Q: What does DFT-HSE06 give for TaAg (space group P4/mmm, tetragonal)?
A: The density of states within about 0.2 eV of the Fermi level is 0.637 states/eV per atom, the mean Fermi velocity is 6.892 10⁵ m/s, the shear modulus (Hill average) is 52.29 GPa, the Young's modulus (Hill average) is 141.8 GPa, the elastic constant C11 is 268.1 GPa and the elastic constant C12 is 106.2 GPa.